First-principles data

Within HSE, a copper substitutional on zinc complexed with an oxygen monovacancy in wurtzite zinc oxide (most stable geometry for each charge state) (remark: not checked against measurements) is found to have a transition level above the valence band top at a hydrostatic volume change of -1.5% (+2/+1) of 1.587 eV, a transition level above the valence band top at a hydrostatic volume change of +1.5% (+2/+1) of 1.640 eV, a transition level above the valence band top at +2% biaxial strain in the (001) plane (+2/+1) of 1.736 eV, a transition level above the valence band top at -1% strain under uniaxial stress along [100] in the most favourable orientation (+2/+1) of 1.582 eV and a transition level above the valence band top at +1% strain under uniaxial stress along [100] in the most favourable orientation (+2/+1) of 1.619 eV.